First-principles data

Within PBEsol, HfZnGa2 [P4/mmm] is found to have a D_calc of 10.00 g/cm^3, an energy above the lowest-energy combination of other phases of -5 meV per atom and a density of states at the Fermi level of 0.26 per eV per atom.
Within r2SCAN+D4, MgZrTe2I2 [P-3m1] is found to have a shear modulus G of 13 GPa and an E-modulus of 32 GPa.
Within r2SCAN, from the optical spectrum, Co2NiSi6 [P-3m1] is found to have a Drude plasma frequency of 5.77 eV.
the NbZn2(11-20) surface [P63/mmc] was studied in r²SCAN, where its surface energy per unit area equals 2.0 J m-2.
Within r2SCAN+U, Cu2MoO4 [P-1] is found to have a cell volume per atom of 12 Å3/atom.
Cs2CuAuO2 [P42/mnm] (temperature: 300) was studied in Boltzmann equation in r2SCAN+U, where its average lattice thermal conductivity at 300 K (r2SCAN+U) equals 1.08 W/(m K), its lowest directional κ_L at 300 K (r2SCAN+U, phonon BTE) equals 1.03 W/(m K), its κ_lat anisotropy ratio (max/min) at 300 K from BTE calculations using r2SCAN with a Hubbard U correction equals 1.16, its average phonon linewidth-to-frequency ratio at 300 K from the Boltzmann transport equation with r2SCAN+U equals 3.90 % and its relative contribution of phonon coherences to the lattice thermal conductivity at 300 K (BTE, r2SCAN+U) equals 15.00 %.
Within r²SCAN, Ba4Y3AgAl4O15 [P3m1] is found to have a D_calc of 5.62 g/cm^3, an energy above the lowest-energy combination of other phases of 38 meV per atom and an atomization energy per atom of 6.18 eV/atom.
Within r²SCAN, ZnInAl2As3Se [Pmm2] (temperature: 300) is found to have a c-axis κ_lat at 300 K from first-principles Boltzmann transport (r²SCAN) of 12.28 W/(m K).
alpha-ThSi2-type LaSi2 [I41/amd] was studied in r²SCAN, where its D_calc equals 4.93 g/cm^3 and its density of states at the Fermi level equals 0.44 per eV per atom. Measurements on it find a density of 5 g/cm³ (tetragonal, ThSi2 type).
the ordered Ga0.5Al1.5S3(110) surface [Pc] was studied in r²SCAN, where its surface energy per unit area equals 0.5 J m-2.
Within Boltzmann equation in PET-OMat, on a structure that the potential relaxed and DFT didn't, CeHf2O6 [P-31m] (temperature: 300) is found to have a relative coherence contribution to the lattice thermal conductivity at 300 K (BTE, machine-learned potential) of 4.78 %, a 4ph share of the total scattering rate of heat-carrying phonons at 300 K (phonon BTE with an ML potential) of 3.7 %, a phonon mean free path at 50% cumulative lattice thermal conductivity at 300 K (BTE, machine-learning potential) of 29.6 nm, a 300 K lattice thermal conductivity (LTC) along a from the Peierls–Boltzmann equation using a machine-learned potential of 7.49 W/(m K), a κ_lat along the b axis at 300 K from the phonon Boltzmann equation with a machine-learned potential of 7.49 W/(m K) and a c-axis lattice thermal conductivity at 300 K from the Boltzmann transport equation with a machine-learned potential of 6.21 W/(m K).
ScV2MoC3H [R3m] (spin-orbit: if heavy) was studied in r2SCAN with the coupling to phonons, where its Sommerfeld constant from r2SCAN with any spin-orbit coupling correction included equals 18.24 mJ/(mol K²).